Calculated properties

crystal; symmetry; system; method; remark; result; expt.
B2NP; P-6m2; -; LDA; -; V/N 11.6 Å3/atom; -
ordered In0.5Ga1.5O3; Cm, #8; -; r²SCAN; doubtful: it includes the strain energy of another functional's geometry; formation energy from the elements -1.93 eV/atom; -
FeCoB2; P21/m, #11; [001] axis strained uniaxially by +3%; GGA-PBEsol; -; "lattice parameter a 3.905 Å; unit-cell parameter b 2.967 Å; length of lattice vector c 5.362 Å; calculated density 7.293 g/cm^3; average nearest-neighbour interatomic distance 1.950 Å; d_min(Co–first shell) 2.103 Å"; -
ScInGaN3; P3m1; -; PET-OMAD-S (machine-learned potential); -; formation energy from the elements -0.66 eV/atom; -
SnPt2S3Se3; P3m1, #156; [11-20] axis strained uniaxially by +0.75%; rev-vdW-DF2; -; V/N 21.1 Å3/atom; -
Nb8Ni2AlSi; P422; -; GGA-PBEsol; -; density of states within about 0.4 eV of the Fermi energy 0.880 states/eV per atom; -
Ti2HfCN2; P3m1; -1% biaxial strain in the (0001) plane; GGA-PBE; -; "density of states within about 0.2 eV of the Fermi energy 0.368 states/eV per atom; E_strain 3.900 meV/atom; mean in-plane stress σ∥ (positive = tensile) -5.494 GPa"; -
Ta2VN3; P-6, #174; -; PW91; doubtful; density of states within about 0.2 eV of the Fermi energy 0.202 states/eV per atom; -
AuCuSn2; P-6m2, #187; uniaxial ε_[1-100] = -3%, ε⊥ = 0; PET-OMat-S (machine-learned potential); -; "E_strain 5.720 meV/atom; stress along the uniaxial loading direction (positive for tension) -3.036 GPa"; -
Co2Ti2NiCuAl6; Pmm2, #25; -; GGA-PBE; doubtful: it includes the strain energy of another functional's geometry; formation energy from the elements -0.36 eV/atom; -
chromium thiobromide (CrSBr); -; ultrathin sheet, +1.2% in-plane uniaxial strain perpendicular to the shortest lattice vector; MS2; -; largest atomic spin magnetic moment 2.757 μ_B; -
AgPbAlAs2; Pmmm, #47; -; PET-OMat-S (machine-learned potential); without LO-TO splitting; maximum zone-center phonon frequency (no LO-TO splitting) 306 cm^-1; -
SrLaInO4; I4mm; -; GGA-PBE; -; V/N 15.9 Å3/atom; -
TlAlH4; I4/mcm; -; r²SCAN0; -; calculated electronic band gap 1.54 eV; -
ordered Ba0.2Sr0.8; R-3m, #166; -; PET-OMAD-S (machine-learned potential); -; formation energy from the elements 0.00 eV/atom; -
SiGe; P-6m2; +1.6% uniaxial strain along [11-20], other dimensions held; LDA; -; calculated electronic band gap 0.00 eV; Si0.5Ge0.5 (alloy, amorphous): optical gap = 1.43 eV (film, hydrogenated a-Si,Ge:H, about 50 at.% Ge, magnetron sputtered, Tauc plot)
VNBr; Cmmm, #65; pressurized to 6 GPa; revPBE; -; net spin moment 0.19 μB/atom; -
Mg2CdZnO4; P4/mmm, #123; -; SevenNet-l3i5 (machine-learned potential); -; lowest Γ-point phonon frequency excluding acoustic modes (imaginary reported as negative) 99.00 cm^-1; -
Sc2Ga2Al3N7; Cm; -; PW91; -; calculated electronic band gap 2.06 eV; -
TaZrW2; P2/m, #10; -; r²SCAN+SOC; -; "density of states within about 0.2 eV of the Fermi energy 1.031 states/eV per atom; average vF 4.326 10⁵ m/s"; -
Hf2AgIn; P4mm; -; PET-OMat-S (machine-learned potential); -; "C44 51.89 GPa; Voigt-Reuss-Hill Poisson ratio ν_VRH 0.321; polycrystalline longitudinal sound velocity 3.432 km/s; polycrystalline transverse sound velocity 1.763 km/s; ΘD (elastic) 212.3 K"; -
argutite (germanium(IV) oxide); -; +1% biaxial strain parallel to (001); GGA-PBEsol; -; "lattice parameter a 4.479 Å; length of lattice vector c 2.876 Å; calculated density 6.022 g/cm^3; average nearest-neighbour interatomic distance 1.889 Å; d_min(O–first shell) 1.889 Å; longest O–neighbour distance in the first coordination sphere 1.943 Å"; "unstrained GeO2 (rutile, P42/mnm): a = 4.395, c = 2.859 Å; unstrained GeO2 (α, tetragonal, P42/mnm): density = 6.239 g/cm³ (293 K)"
SrCd2Sb2; P-3m1, #164; -; optB88-vdW; -; density of states within about 0.2 eV of the Fermi energy 0.032 states/eV per atom; -
In2AlPAs2; I-4m2; -; GGA-PBE; -; "direction-averaged hole mass mh (harmonic mean) 0.089 mₑ; G_VRH 31.73 GPa; Hill-averaged Young's modulus 80.52 GPa; C11 107.0 GPa; C12 23.68 GPa"; -
Ni11Ge2Te4; P4mm; +2% biaxial strain in the (001) plane, other dimensions held; rVV10; -; "density of states within about 0.4 eV of the Fermi energy 0.768 states/eV per atom; E_strain 5.101 meV/atom; mean in-plane stress σ∥ (positive = tensile) 2.152 GPa"; -
HfZrNbSe6; P3m1, #156; same cell size and shape as HfZrNbS6; PBE+D3(BJ); -; "average nearest-neighbour interatomic distance 2.612 Å; average of the 3 shortest interatomic distances from the Se site 2.612 Å"; -
potassium lutetium tetrafluoride (KLuF4); R-3m, #166; -; GGA-PBE; -; V/N 16.1 Å3/atom; -
W2MoO9; Cmmm, #65; under +2.25% shear between [001] and [100]; PET-MAD-S 1.6 (machine-learned potential); -; "E_strain 1.432 meV/atom; shear stress τ 1.349 GPa"; -
ordered Ge0.5Si0.5O2; Imm2, #44; -; revPBE; -; calculated smallest direct gap 4.372 eV; -
ZrCoBi; F-43m; +1.5% uniaxial strain along [110]; GGA-PBEsol; -; "lowest Γ-point phonon frequency excluding acoustic modes (imaginary reported as negative) 174.4 cm^-1; relative permittivity εr (electronic contribution, averaged over directions) 20.25; directionally averaged long-wavelength refractive index 4.500"; -
TiSiC2; P63mc, #186; -; r²SCAN; -; electron effective mass 0.69 mₑ; -
ordered Ta0.5Nb0.5C; P4/mmm, #123; -; PET-MAD-S 1.6 (machine-learned potential); -; E − E(R-3m ordering) 3.732 meV/atom; -